First-principles data

When Cs2InGaTe4 (C2/c) is calculated with r2SCAN+rVV10, the bulk modulus is 20 GPa.

When Li2Cd3Te4 (P-43m) is calculated with a fit to the RPA's screening (on r2SCAN's bands), the screening parameter is 1.12 Å⁻¹.

We ran DFT (r2SCAN) on ZnZr2WO8 (P-1) and found that its V/N is 11.4 Å3/atom.

We ran Boltzmann equation in PET-MAD, on a structure that the potential relaxed and DFT didn't on Y3Mg2In11Sn2N18 (P3) (temperature: 300, grain: 50) and found that its relative coherence contribution to the lattice thermal conductivity at room temperature (BTE, machine-learned potential) is 2.00 %, its fractional four-phonon scattering rate Γ4/Γ_tot of heat-carrying phonons at room temperature from the Boltzmann transport equation (BTE) using an ML interatomic potential is 4.0 %, its cutoff MFP giving half of the total lattice thermal conductivity at room temperature by the BTE with a machine-learned force field is 153.7 nm, its lattice contribution to the a-axis thermal conductivity at room temperature (MLFF + BTE) is 17.03 W/(m K), its lattice thermal conductivity κb at room temperature from BTE calculations with an ML potential is 17.03 W/(m K) and its c-axis κ_lat at room temperature from Boltzmann transport with a machine-learned force field is 16.09 W/(m K).